Simulation summary

LuScFe8B2 (lutetium scandium iron boride) in No. 191 by GGA-PBEsol -> ρph(300 K) along the most conductive axis 27.80 μΩ-cm, mean spin polarisation of the phonon-limited current 67 %, magnitude of the mean spin polarization P of the phonon-limited conductivity 67 %, maximum spin polarization of the phonon-limited current over all directions 77 %